Simulation summary

ordered ZnIn₀.₅Ga₀.₅ (P4/mmm) by rVV10 (remark: doubtful: it relaxed to a cell whose proportions differ from the given one's by over 8%) -> formation energy 0.1 eV/atom
HfZrV₂Si₂ (I4mm) by PET-MAD-S 1.6 (machine-learned potential) -> formation energy -0.8 eV/atom